Simulation summary

| Formula | Space group | Case | Functional | Remark | Result |
|---|---|---|---|---|---|
| surface reaction SiH2F2* → SiHF2* + H* on the Ni-terminated δ-Ni2Si(100) surface (axes b < a < c) | - | - | rev-vdW-DF2 | it probably has a faster way to split | transition-state Si–H bond length for the bond being broken 2.09 Å; magnitude of the imaginary frequency at the transition state in the rigid-slab approximation 316 cm-1; Bader charge on the adsorbate in the transition state (net) -0.05 e; zero-point energy correction to the forward activation energy -0.05 eV |
| α-cristobalite SiO2(101) with 4.9 single silanols per nm² | - | C atom (in a molecule with no bond to the surface; bonded to H, O and C) of intact adsorbed benzaldehyde, coverage 0.61 per nm² | HSE06 ΔSCF on r2SCAN+rVV10 geometries | not checked against measurements; less sure, as electrons probably drifted into a level that the hole pulls down | core-level C 1s binding-energy shift (relative to C bonded to H, O and C in gaseous benzaldehyde) 0.29 eV |
| single O-for-S substitution at an inner site of unsupported monolayer TiS3 | - | - | rev-vdW-DF2 | not checked against measurements | ΔHf of the neutral defect from O2 gas and α-S -1.50 eV |
| P42/nmc tetragonal ZrO2, Er on 6.25% of cation sites, compensating O vacancies on 1.56% of O sites | - | coherent with the (111) plane of the polar phase at +2% biaxial strain, in its own most stable orientation, one SQS supercell (Zr30Er2O63) | LDA | not checked against measurements; the tetragonal cell is distorted, and is tetragonal only on average | shortest pseudocubic lattice parameter 5.076 Å; length of the middle pseudocubic axis 5.092 Å; length of the longest pseudocubic cell edge 5.169 Å |
| amorphous 1:1:4 indium-gallium-zinc oxide | - | In atom (bonded to 5 O and 1 H; to 5 O without the defect; 2.05 Å from the defect) at interstitial H (charge -1; as H on metal; nearest metals In at 1.8 Å, In at 2.0 Å, Zn at 3.0 Å, Zn at 3.0 Å and Zn at 3.2 Å) | r2SCAN | such values missed their lab check, which had only other elements; a learned potential made the glass; usually not the lowest form at this charge; includes a lasting rearrangement of the glass | quadrupole coupling constant C_Q of ¹¹⁵In -245 MHz; electric field gradient asymmetry parameter 0.18 |
| the gas-phase dissociative ionization e⁻ + MoOI2 → MoI2⁺ + O + 2 e⁻ | - | - | PBE0-D3(BJ)//ωB97X-D3(BJ) | not checked against measurements | thermochemical onset at 0 K 14.48 eV |
| InGaZnO4 (amorphous, quench rate = 270 K/ps) | - | O atom (bonded to 3 In and 1 Ga; 3.64 Å from the defect) at an O vacancy (charge +2; the missing O was bonded to 1 In, 1 Ga and 1 Zn; nearest metals Zn at 2.1 Å, In at 2.5 Å, Ga at 3.0 Å, Ga at 3.1 Å and Ga at 3.5 Å) | r2SCAN | not checked against measurements; a learned potential made the glass; without the cell's charged background, about 0.2 eV higher per unit of positive charge; with the core hole its sign may differ | initial-state O 1s core-level binding energy shift relative to the O average in the defect-free film 0.21 eV; initial-state contribution to the O 1s binding energy shift, referenced to the same atom with no defect present 0.19 eV |
| amorphous 3:2:1 indium-gallium-zinc oxide | - | O atom (bonded to 1 In and 2 Ga; 2.70 Å from the defect) at an O vacancy (charge 0; the missing O was bonded to 2 In and 2 Ga; nearest metals In at 1.9 Å, Ga at 2.2 Å, In at 2.3 Å, Ga at 2.4 Å and In at 2.9 Å) | HSE06 on r2SCAN geometries | such values missed their lab check; a learned potential made the glass; the sign means little, as η is near 1 | oxygen-17 quadrupolar coupling C_Q 5.02 MHz |
| amorphous 3:1:2 indium-gallium-zinc oxide | - | Ga atom (bonded to 5 O; 2.79 Å from the defect) at interstitial H (charge +1; as a hydroxyl; nearest metals Zn at 2.2 Å, Ga at 2.5 Å, Ga at 2.8 Å, Zn at 2.8 Å and In at 3.0 Å) | LAK on r2SCAN geometries | such values missed their lab check; a learned potential made the glass | C_Q (e²qQ/h) of ⁷¹Ga -16.2 MHz |
| pseudomorphic Pd on Ta(100) | - | 3 monolayers | r2SCAN+rVV10 | - | workfunction 4.45 eV; shortest distance between the first layer and substrate Ta atoms 2.68 Å; QTAIM (Bader) charge per atom of the first layer -0.68 e; size of the outermost atomic layer's Hirshfeld spin moment, per atom 0.00 μB; surface-layer d-band centre with respect to the Fermi level -1.53 eV |
| the reaction Ru(C2H5)(Cp)* → Ru(Cp)* + C2H5* on Ru(10-11) | - | - | harmonic transition-state theory on r2SCAN+rVV10//rev-vdW-DF2 | the same calculation in rev-vdW-DF2 missed its lab check on barriers; the barrier may be far too high, as the path may not begin at the reactant's lowest pose | log10 kf(200 °C) in s⁻¹ 3.3; log10 kf(300 °C) in s⁻¹ 5.0; log10 kf(400 °C) in s⁻¹ 6.2; log10 kb (s⁻¹ per site, unit coverages) at 300 °C 1.2 |
| In2O3 with an amorphous structure | - | In atom (with a share of the trapped electrons; neighbours O at 2.07, 2.12, 2.17 and 2.50 Å; nearest metal In at 2.89 Å; 1.9 Å from the defect) at an O vacancy holding one H (charge -1; as H on metal; the missing O was bonded to 3 In; nearest metals In at 1.4 Å, In at 1.9 Å, In at 2.3 Å, In at 3.1 Å and In at 3.8 Å) | HSE06 ΔSCF on r2SCAN geometries | not checked against measurements; a learned potential made the glass; metals trap two of the electrons, and in HSE06 such forms are almost never as stable as charge +1; without the cell's charged background, about 0.2 eV higher per unit of positive charge | indium 3d core-level binding energy minus its mean value in the film without defects -0.40 eV |
| polar orthorhombic ZrO2 (space group Pca2_1) with 3.12% of the cations replaced by La and 1.56% of the anions replaced by Cl | - | fully relaxed (zero stress), one Zr31LaO63Cl SQS realization, single ferroelectric domain, Voigt axes 1 ∥ long lattice vector and 3 ∥ P counted from fluorite | r2SCAN+rVV10 | not checked against measurements | elastic tensor component C44 85 GPa; elastic tensor component C55 84 GPa; elastic tensor component C66 117 GPa |
| Mo | Im-3m | Mo divacancy | RPBE | the same calculation in r2SCAN missed its lab check on diffusion in compounds, but not in pure metals | formation energy 5.49 eV |
| diffusion of the Ni self-interstitial along the Σ5 (210)[001] symmetric tilt grain boundary in fluorite NiSi2 | - | - | PBEsol | not checked against measurements | defect segregation energy with respect to bulk NiSi2 (negative = bound) -2.39 eV |
| amorphous 1:3:6 indium-gallium-zinc oxide | - | In atom (bonded to 5 O at 2.05 to 2.44 Å), melt-quench model no. 3, without defects | LAK on r2SCAN geometries | such values missed their lab check, which had only other elements; a learned potential made the glass | quadrupole coupling constant C_Q of ¹¹⁵In -372 MHz |
| HfN | Fm-3m | interstitial Li | optB86b-vdW on r2SCAN geometries | not checked against measurements | solution energy of Li relative to bulk Li 4.54 eV |
| Si(111) with a monolayer of H (one on each outermost Si atom) | - | etch step (*Si)Si(OH)3 + HF(g) → *SiH + SiF(OH)3(g) (HF breaking the last Si-Si back bond), simulation box with 1.15 nm² in-plane area | rev-vdW-DF2//r2SCAN+rVV10 | not checked against measurements | ΔE_ads prior to reaction (< 0 when bound) -0.53 eV; ΣE(isolated products) − ΣE(isolated reactants) -1.11 eV; relative energy of the adsorbed product state (separated reactants = 0) -1.35 eV; desorption energy E_des of the volatile product 0.23 eV |
| alpha-Al2O3 | R-3c | Cu(Al), charge -1, spin 1/2, about C1 symmetry, nucleus: Cu with 6 O at 1.92 to 2.16 Å, part of the defect and with the most spin | DD-PBE0 on HSE06 geometries | not checked against measurements | ⁶³Cu quadrupole coupling constant CQ -161 MHz |
| 2H-MoS2 | - | Ti(Mo), at the chemical-potential limit giving the lowest formation energy, Δμ(Ti) = -3.15 eV, Δμ(Mo) = -1.56 eV (elemental references) | r2SCAN+rVV10 with HSE06 band edges | not checked against measurements | E_f(q = -1, EF = E_VBM) 1.42 eV; E_f(q = -2, EF = E_VBM) 2.30 eV; formation energy (EF = Eg/2) 0.68 eV |
| bare C54-phase TiSi2(001) | - | Si atom (bonded to 2 H and 2 I) of intact adsorbed SiH2I2, θ = 0.64 nm⁻² | PBEsol ΔSCF on r2SCAN+rVV10 geometries | its lab check passed, but had no case like this; the thin slab distorts; the surface is metastable, as it has a lower form; at best metastable, as a reacted form is lower | Si 2p3/2 BE (vs. EF, one-point calibration to experiment) 101.07 eV; XPS chemical shift of Si 2p3/2 from the substrate component 1.91 eV |
| gallium arsenide GaAs | - | H(i), charge +1, atom: As with 1 H at 1.53 Å and 3 Ga at 2.47 Å, 1.5 Å from the defect | r2SCAN ΔSCF | such values missed their lab check; one k-point can split like atoms by about 0.3 eV | binding-energy shift of the As 3d photoemission peak from its position in the defect-free material 0.91 eV; initial-state As 3d binding-energy shift with respect to the pristine crystal 0.81 eV; screening contribution to the As 3d binding-energy shift with respect to the pristine crystal 0.10 eV |
| gaseous Mo(CO)(NH3)⁺ | - | cation of: ammine(carbonyl)molybdenum | ωB97M-V//ωB97X-D3(BJ) | - | ground state multiplicity M 6 |
| clean anatase TiO2(101) surface | - | ordered monolayer of the amine C10H6F17N (R-NH2 → RNH2*, R = 1H,1H,2H,2H-perfluorodecyl) | BEEF-vdW on rev-vdW-DF2 geometries | this kind of calculation missed its lab check | molecular areal density of lowest energy per molecule (candidates 2.07, 2.58 and 3.45) 3.45 molecules/nm² |